Computed values

r²SCAN gives shandite-type Ni3Sn2S2 [R-3m] a min. plasma freq. over all directions of 2.39 eV, a maximum plasma frequency over all directions of 3.73 eV, an rms group velocity of electrons at the Fermi energy of 4.13 10⁵ m/s, a ρλ figure of merit of 20.1 10⁻¹⁶ Ω m², a ρλ figure of merit along the optimum axis of 16.7 10⁻¹⁶ Ω m² and a (ρλ)_max (worst axis) of 33.3 10⁻¹⁶ Ω m².